{"formula": "monoclinic In8Bi2AsP3", "sg": "Pm, No. 6", "xc": "LDA", "volume [Å³/atom]": 23.9}